Calculated properties

Compound  System  Theory  Remark  Thermochemical threshold energy at 0 K [eV]
gas-phase dissociative ionization e⁻ + La(NHMe)3 → La(NHMe)2 + NHMe⁺ (rearranged) + 2 e⁻  -  CCSD(T)//ωB97X-D3(BJ)  not checked against measurements  9.61
gas-phase dissociative electron attachment e⁻ + Pt(C2Me2)(CO)2 → Pt(CO)2⁻ + MeC≡CMe  C2Me2: 2-butyne  B2GP-PLYP-D3(BJ)//ωB97X-D3(BJ)  not checked against measurements  0.43
gas-phase ion-pair formation e⁻ + Hf(NMe2)3(OSiH3) → Hf(NMe2)2(OSiH3)⁺ + NMe2⁻ + e⁻  -  ωB97M-V//ωB97X-D3(BJ)  not checked against measurements  9.31
the gas-phase dissociative electron attachment e⁻ + V(NtBu)H3 → V(NtBu)H2⁻ + H  -  ωB97M-V//ωB97X-D3(BJ)  not checked against measurements; unsure, as CCSD(T) disagrees  0.54
gas-phase dissociative ionization e⁻ + InCl(NMe2) → InCl + NMe2⁺ (rearranged) + 2 e⁻  -  B2GP-PLYP-D3(BJ)//ωB97X-D3(BJ)  not checked against measurements  6.26
the gas-phase dissociative ionization e⁻ + Mn(NH2)(CO)3 → Mn(CO)3⁺ + NH2 + 2 e⁻  -  CCSD(T)//ωB97X-D3(BJ)  not checked against measurements; some of this molecule's thresholds have a large triples correction  10.38
gas-phase dissociative electron attachment e⁻ + SiF3(iPr-amd) → SiF3⁻ + iPr-amd  iPr-amd: N,N'-diisopropylacetamidinato  r2SCAN-D4//ωB97X-D3(BJ)  not checked against measurements  2.31
gas-phase dissociative ionization e⁻ + SeH(NEt2) → SeH⁺ + NEt2 + 2 e⁻  -  PBE0-D3(BJ)//ωB97X-D3(BJ)  not checked against measurements  11.71
gas-phase dissociative ionization e⁻ + BCl3(PMe3) → BCl2(PMe3) + Cl⁺ + 2 e⁻  -  CCSD(T)//ωB97X-D3(BJ)  not checked against measurements  17.57
the gas-phase dissociative ionization e⁻ + AlCl3(py) → AlCl2(py)⁺ + Cl + 2 e⁻  py: pyridine  CCSD(T)//ωB97X-D3(BJ)  not checked against measurements  10.85
gas-phase dissociative ionization e⁻ + CoCp(CO)(OH2) → Co(CO)(OH2)⁺ + Cp + 2 e⁻  -  PBE0-D3(BJ)//ωB97X-D3(BJ)  not checked against measurements; a ground state's spin is unsure  9.02
gas-phase ion-pair formation e⁻ + GeH2(NMe2) → GeH2⁻ + NMe2⁺ (rearranged) + e⁻  -  ωB97M-V//ωB97X-D3(BJ)  not checked against measurements  6.75
gas-phase ion-pair formation e⁻ + HfCl2(NMe2)2 → HfCl2(NMe2)⁻ + NMe2⁺ (rearranged) + e⁻  -  r2SCAN-D4//ωB97X-D3(BJ)  not checked against measurements  9.28
dissociative electron attachment to gas-phase Mn(OH)(CO)3 producing Mn(OH)(CO)2⁻ and CO  -  CCSD(T)//ωB97X-D3(BJ)  not checked against measurements; some of this molecule's thresholds have a large triples correction; a ground state's spin is unsure  0.32
gas-phase EI fragmentation SiF3(OAc) + e⁻ → [OAc]⁺ (rearrangement ion) + SiF3 + 2e⁻  -  CCSD(T)//ωB97X-D3(BJ)  not checked against measurements  13.14
the gas-phase dissociative electron attachment e⁻ + SbH2(NHtBu) → SbH2 + NHtBu⁻  -  r2SCAN-D4//ωB97X-D3(BJ)  not checked against measurements  1.47